## Co3Ni (Pm-3m), (111) surface, 10.0 Å film
DFT-r2SCAN results
remark: doubtful
spin polarisation near the Fermi level: -74.42 %

## orthorhombic Al2Mn3B2(100) slab (Cmmm), film thickness 5.7 Å
DFT-PBEsol results
spin polarisation near the Fermi level: -22.40 %